Computed values

InScY2N (space group P4/mmm) | vdW-DF3-opt2 (remark: doubtful: it includes the strain energy of another functional's geometry) | ΔH_mix relative to Sc3InN (Pm-3m) and Y3InN (Pm-3m) 20.44 meV atom⁻¹